DFT results

Crystal, Symmetry, Case, Functional, Remark, Result
Au₃Cu₇, "P-1, triclinic", "neutral Cu vacancy defect (Vac_Cu) (site 4 of 4), 30-atom cell", HSE06, -, DOS near EF (about ±0.4 eV) 0.221 states/eV per atom
RuIrO4, Cmmm, -, r2SCAN+D3(BJ)-ATM, -, DOS near EF (about ±0.4 eV) 0.453 states/eV per atom
Ta3ReS6Se2, Cm, "Sb substituting for Se, 1 in 4", rVV10, -, DOS near EF (about ±0.4 eV) 0.356 states/eV per atom
U2Ni12P7, P-6, "La substituting for U (18-fold site), 1 in 4", r2SCAN, -, DOS near EF (about ±0.4 eV) 0.728 states/eV per atom; spin polarisation in the vicinity of the Fermi level 18.50 %; net spin magnetisation per cell 8.938 μB; maximum local spin moment 2.074 μB
Ti₄Co₇Ge₆, "Im-3m, cubic", "neutral H interstitial defect (Hᵢ), 34-atom cell", MS1, "doubtful: the average over energy may be far from the value at the Fermi level itself, and can even change the other way", DOS near EF (about ±0.4 eV) 0.802 states/eV per atom
Ca₅Ir₃O₁₂, "P-62m, hexagonal", -, r2SCAN-L, -, DOS near EF (about ±0.4 eV) 0.528 states/eV per atom
Ca₃GaO, "Pm-3m, cubic", "Cd replacing Ga (Cd_Ga), 1 in 8", r2SCAN+SOC, -, DOS near EF (about ±0.4 eV) 0.519 states/eV per atom
RhPt₂Zn₄, "I4/mmm, tetragonal", "neutral N interstitial defect (Nᵢ), 28-atom cell", HSE06, -, DOS near EF (about ±0.4 eV) 0.221 states/eV per atom
YIr₂Si₂, "Cmme, orthorhombic", "Ta replacing Y (Ta_Y), 1 in 6", PBEsol, -, DOS near EF (about ±0.4 eV) 0.448 states/eV per atom
Pt7Ag5, P2/m, "Au substituting for Ag (next to 5 Ag and 7 Pt), 1 in 10", SOGGA, -, DOS near EF (about ±0.4 eV) 0.895 states/eV per atom
HfPd₉Zn₂, "P4/mmm, tetragonal", -, r2SCAN, -, DOS near EF (about ±0.4 eV) 0.768 states/eV per atom
Ta₁₀W, "C2/m, monoclinic", -, PBEsol, -, DOS near EF (about ±0.4 eV) 1.215 states/eV per atom; Voigt–Reuss–Hill shear modulus 71.64 GPa; VRH-averaged elastic modulus E 193.5 GPa; isotropic Poisson ratio (VRH) 0.351; polycrystalline longitudinal sound velocity 4.250 km s⁻¹; aggregate shear-wave velocity VS 2.038 km s⁻¹
MgPt6Sn, P4/mmm, "neutral Mg vacancy, 32-atom cell", MS0, -, DOS near EF (about ±0.4 eV) 0.628 states/eV per atom
MgLaRh₄, "F-43m, cubic", "neutral Rh vacancy defect (Vac_Rh), 24-atom cell", PBEsol, -, DOS near EF (about ±0.4 eV) 0.918 states/eV per atom
Ta₁₆Ru₂C₉, "R3m, rhombohedral", far pair, SCAN+rVV10, -, DOS near EF (about ±0.4 eV) 0.394 states/eV per atom
Ba₄SrCa₂, "R-3m, rhombohedral", "Ta replacing Ca (Ta_Ca), 12.5% Ta", HSE06, -, DOS near EF (about ±0.4 eV) 1.138 states/eV per atom
NbS (niobium monosulfide), "P3m1, trigonal", "Gd replacing Nb (Gd_Nb), 1 in 18", HSE06, -, DOS near EF (about ±0.4 eV) 0.489 states/eV per atom; spin polarisation in the vicinity of the Fermi level -0.81 %; net spin magnetisation per cell 6.985 μB; maximum local spin moment 6.980 μB
Ti₃InN₂, "P6₃/mmc, hexagonal", "neutral H interstitial defect (Hᵢ), 48-atom cell", r2SCAN+D3(BJ)+SOC, -, DOS near EF (about ±0.4 eV) 0.477 states/eV per atom
TaNb₂WSe₈, "Pmm2, orthorhombic", -, rev-vdW-DF2, -, DOS near EF (about ±0.4 eV) 0.611 states/eV per atom
Ni₅Cu₃In₄, "P3m1, trigonal", "Pb replacing In (Pb_In) (next to 3 Cu, 3 In and 8 Ni), 1 in 12", HSE06, -, DOS near EF (about ±0.4 eV) 0.365 states/eV per atom
ZrTi4, C2/m, -, HSE06, -, DOS near EF (about ±0.4 eV) 1.022 states/eV per atom
hafnium indium carbide MAX phase, "P6₃/mmc, hexagonal", -, PBEsol, -, DOS near EF (about ±0.4 eV) 0.275 states/eV per atom
TaW₃MoN₅, "P3m1, trigonal", "neutral W on the Mo site (W_Mo), 40-atom cell", HSE06, "doubtful: the cells may differ in a second way, such as a distortion that only some of them made, so their differences needn't come from the stated change", DOS near EF (about ±0.4 eV) 0.351 states/eV per atom
LaAg₃Al, "I4mm, tetragonal", "Sn replacing Al (Sn_Al), 1 in 5", BEEF-vdW, -, DOS near EF (about ±0.4 eV) 0.678 states/eV per atom
Al₅BN₃As₃, "P3m1, trigonal", "Si replacing As (Si_As) (site 3 of 3), 1 in 12", optB88-vdW, -, DOS near EF (about ±0.4 eV) 0.123 states/eV per atom
K₂NbSnO₆, "Fm-3m, cubic", "Pb replacing Sn (Pb_Sn), 1 in 4", r2SCAN, -, DOS near EF (about ±0.4 eV) 0.516 states/eV per atom
TiIr₃O₈, "R-3, rhombohedral", "N replacing O (N_O) (next to 3 Ir), 1 in 16", r2SCAN, -, DOS near EF (about ±0.4 eV) 0.405 states/eV per atom
Zr₆RuSn₂, "P-62m, hexagonal", -, SOGGA, -, DOS near EF (about ±0.4 eV) 1.015 states/eV per atom
Pd₇In₃, "C2/m, monoclinic", -, r2SCAN, -, DOS near EF (about ±0.4 eV) 0.311 states/eV per atom
Ti₈Al₄CN₃, "P-3m1, trigonal", "O replacing N (O_N) (site 2 of 2), 16.7% O", optB88-vdW, -, DOS near EF (about ±0.4 eV) 0.467 states/eV per atom
Ti₂As, "Pnma, orthorhombic", "Ga replacing As (Ga_As), 1 in 8", LDA, -, DOS near EF (about ±0.4 eV) 0.932 states/eV per atom
Ta2NbW5, Pmm2, "neutral W-on-Nb antisite, 32-atom cell", r2SCAN, -, DOS near EF (about ±0.4 eV) 0.720 states/eV per atom